When the Cu₂InFeSe₄ (1 0 0) surface (I-42m) (8.5 Å thick) is calculated with PBEsol+DMFT, the computed band gap is 0.0 eV. We ran HSE06 on ZnCd₃Ga₂N₂O₄ (P1) and found that its computed band gap is 1.6 eV. We ran r2SCAN on the (100) surface of Mg3Zn2 (Immm) (6.6 Å film) and found that its computed band gap is 0.0 eV. When a slab model of the (110) surface of Hf₅In₃ (parent-cubic {100} orientation, with a thickness of about 11 Å) is calculated with WC, the computed band gap is 0.0 eV. We ran r²SCAN+D3(BJ) on the Zr₃NbC₂N₂ (11-20) surface (P-6m2) (4.8 Å thick) and found that its computed band gap is 0.0 eV. We ran HISS on a (100) film of Ta4WC5 (about 14 Å thick ({211} on the underlying cubic axes), with V for the outermost Ta) and found that its computed band gap is 0.0 eV. We ran HSE06 on ordered In₀.₇₅Ga₀.₂₅Te (R-3m) and found that its computed band gap is 0.0 eV. When Al5GaS6 (Cm) is calculated with HSE06+D3(BJ), the computed band gap is 2.3 eV. We ran vdW-DF-C09 on BaNb₄O₆ (P4/mmm) and found that its computed band gap is 0.0 eV. When AgCu₆ (Immm) is calculated with HSE06, the computed band gap is 0.0 eV. We ran HSE06 on the Zr₃NbAl₂C₂ (11-20) surface (P3m1) (4.8 Å thick) and found that its computed band gap is 0.0 eV. We ran HSEsol on a sheet of CaCdI4 (C2/m) (1 layer) and found that its computed band gap is 3.4 eV.